{"compound": "CsHSe", "space_group": "P2_1/m", "method": "PBEsol", "highest Gamma-point phonon wavenumber of the calculated cell [cm-1]": 2289}
{"compound": "As2OSe2", "space_group": "C2/m", "method": "rVV10", "highest Gamma-point phonon wavenumber of the calculated cell [cm-1]": 599.2}
{"compound": "KRbCdSnCl6", "space_group": "R3", "method": "HISS+SOC", "highest Gamma-point phonon wavenumber of the calculated cell [cm-1]": 264.4}
{"compound": "YZr2Pt2Rh", "space_group": "I4mm", "method": "PET-MAD-S 1.6 (machine-learned potential)", "highest Gamma-point phonon wavenumber of the calculated cell [cm-1]": 190.4}
{"compound": "IrNi4PtRu2Si4", "space_group": "I4mm", "method": "PET-OMat-S (machine-learned potential)", "highest Gamma-point phonon wavenumber of the calculated cell [cm-1]": 438.1}
{"compound": "GeO6Si2", "space_group": "Cm", "method": "PBEsol", "highest Gamma-point phonon wavenumber of the calculated cell [cm-1]": 905.0, "energy relative to the composition-weighted average of GeO2 and SiO2 in their C2/m forms [meV per atom]": 22.68}
{"compound": "Ba4Ca2HfO8", "space_group": "I4/mmm", "method": "MACE-MPA-0 (machine-learned potential)", "highest Gamma-point phonon wavenumber of the calculated cell [cm-1]": 551.0}
{"compound": "aluminium nitride", "space_group": "P4_2/mnm", "method": "LDA", "highest Gamma-point phonon wavenumber of the calculated cell [cm-1]": 822.8}
{"compound": "Zr3Zn2Sn", "space_group": "P4/mmm", "method": "PET-OMAD-S (machine-learned potential)", "highest Gamma-point phonon wavenumber of the calculated cell [cm-1]": 230.1}
{"compound": "Co2Ni3Cu", "space_group": "P4/mmm", "method": "PET-OMat-S (machine-learned potential)", "highest Gamma-point phonon wavenumber of the calculated cell [cm-1]": 279.5}
{"compound": "BaBiBrSr", "space_group": "R-3m", "method": "r2SCAN+D4", "highest Gamma-point phonon wavenumber of the calculated cell [cm-1]": 126.0}
{"compound": "Cd3SeTe2", "space_group": "I-4m2", "method": "Stillinger-Weber (force field)", "highest Gamma-point phonon wavenumber of the calculated cell [cm-1]": 238.8}
{"compound": "Pd3TiZn6Zr2", "space_group": "Imm2", "method": "SevenNet-0 (machine-learned potential)", "highest Gamma-point phonon wavenumber of the calculated cell [cm-1]": 212.7}
{"compound": "KRb2Sc3Te6", "space_group": "Cm", "method": "r2SCAN", "highest Gamma-point phonon wavenumber of the calculated cell [cm-1]": 240.2, "energy relative to the composition-weighted average of RbScTe2 and KScTe2 in their R3m forms [meV per atom]": 2.250}
{"compound": "CsBrCl", "space_group": "C2/m", "method": "r2SCAN", "highest Gamma-point phonon wavenumber of the calculated cell [cm-1]": 237.8}
{"compound": "CsF4Ga", "space_group": "P4/mmm", "method": "PBEsol", "highest Gamma-point phonon wavenumber of the calculated cell [cm-1]": 597.7}
{"compound": "Mo2S5SeSn", "space_group": "Cm", "method": "r2SCAN+rVV10", "highest Gamma-point phonon wavenumber of the calculated cell [cm-1]": 453.2}
{"compound": "HgMg2S3TeZn", "space_group": "Cm", "method": "vdW-DF2", "highest Gamma-point phonon wavenumber of the calculated cell [cm-1]": 313.2, "energy relative to the composition-weighted average of Mg2HgZnS4 and Mg2HgZnTe4 in their I-42m forms [meV per atom]": 26.12}
{"compound": "BrClSr2Te", "space_group": "P3m1", "method": "r2SCAN+D3(BJ)", "highest Gamma-point phonon wavenumber of the calculated cell [cm-1]": 177.5, "energy relative to the composition-weighted average of Sr2TeBr2 and Sr2TeCl2 in their P-3m1 forms [meV per atom]": 5.804}
{"compound": "Ga2Po4Sr", "space_group": "I422", "method": "r2SCAN", "highest Gamma-point phonon wavenumber of the calculated cell [cm-1]": 204.0}
{"compound": "AsB2BaBiO7", "space_group": "R3", "method": "r2SCAN+D3(BJ)-ATM", "highest Gamma-point phonon wavenumber of the calculated cell [cm-1]": 1116}
{"compound": "ordered AlSb0.75As0.25", "space_group": "Pm-3m", "method": "PBEsol", "highest Gamma-point phonon wavenumber of the calculated cell [cm-1]": 242.2}
{"compound": "Pb4Sn2S2TeSe3", "space_group": "C2", "method": "PET-OMat-S (machine-learned potential)", "highest Gamma-point phonon wavenumber of the calculated cell [cm-1]": 171.0}
{"compound": "LaYSb", "space_group": "P4/nmm", "method": "PET-MAD-S 1.6 (machine-learned potential)", "highest Gamma-point phonon wavenumber of the calculated cell [cm-1]": 178.3}